With DFT (PBEsol), we obtain for Zr5TeS3 (space group Cm, no. 8) a density of states within about 0.4 eV of the Fermi level of 0.636 states/eV per atom and an energy of mixing from Zr5Te4 and Zr5S4 in the I4/m structure of 8.807 meV/atom.

Calculations on a neutral Ti vacancy defect (Vac_Ti) (site 2 of 4) in ordered Zr0.125Ti0.875N (space group Cmmm, no. 65) (32-atom cell, from the pure elements) with r2SCAN meta-GGA yield a formation energy of 3.7 eV.

Calculations on Rb5Cl4I (space group C2/m) with HSE12s yield a calculated smallest direct gap of 4.948 eV.

Calculations on a free-standing 2D crystal of ε-InSe (1 layer) with r2SCAN+D3(BJ) yield a mean distance to the nearest neighbour of 2.645 Å, a height between the outermost atoms of 5.335 Å and a lattice constant a of 4.016 Å.

Calculations on a zinc substitutional on boron in GaAl₂BP₄ (space group No. 156) (1/4 substitution) with HSE06 hybrid DFT yield a calculated widest gap near the Fermi level of 0.991 eV and a calculated gap between filled and empty levels of 0.000 eV.

With r2SCAN meta-GGA, we obtain for YLu3Si4 (space group Cm) a density of states within about 0.4 eV of the Fermi level of 0.442 states/eV per atom, a shear modulus (Hill average) of 73.16 GPa, a Young's modulus (Hill average) of 176.2 GPa, an energy of mixing from YSi and LuSi in the Cmcm structure of 7.663 meV/atom, a Poisson's ratio (Hill average) of 0.204 and a longitudinal speed of sound in a polycrystal of 5.151 km/s.

With HSE06 hybrid DFT, we obtain for Cd5ZnSe3Te3 (space group P3m1, no. 156) a lattice constant a of 4.439 Å and a lattice constant c of 21.84 Å.

With r2SCAN meta-GGA, we obtain for the (11-20) surface of MgLa2VO6 (space group R-3) (8.3 Å film) an ionization energy of 4.1 eV.

With MACE-MPA-0 (machine-learned potential), we obtain for a neutral Ga vacancy defect (Vac_Ga) (site 2 of 3) in Y2MnNi3Ga4 (space group P-4m2, no. 115) (30-atom cell, from the pure elements) a formation energy of 1.9 eV.

With optB88-vdW, we obtain for As substituting for P (site 1 of 2) in Y5HfP6 (space group C2/m) (1 in 18) a density of states within about 0.4 eV of the Fermi level of 0.184 states/eV per atom.

With r2SCAN+rVV10, we obtain for Ir8Al7Co (space group Fd-3m, no. 227) (far pair) (remark: doubtful) an interaction energy of the pair (negative for attraction) of 0.383 eV.

With MEAM (force field), we obtain for the TiPt8 (100) surface (space group I4/mmm, no. 139) (16.6 Å film) a surface energy of 2.3 J/m2.

With rVV10, we obtain for Hf2SnS5Se (space group Cm, no. 8) a volume of 24 Å³/atom.

Calculations on a film with its surfaces parallel to the (001) planes of WNiSi (about 10 Å thick (on the ordered crystal's own axes)) with HSEsol yield a calculated band gap of 0.0 eV.

With r2SCAN+D3(BJ), we obtain for TaO2I (space group Cmcm, no. 63) a mean electron effective mass of 0.48 m_e.

Calculations on the rock-salt GaP (001) surface (7.6 Å film) with r2SCAN meta-GGA yield a density of states within about 0.2 eV of the Fermi level of 0.513 states/eV per atom.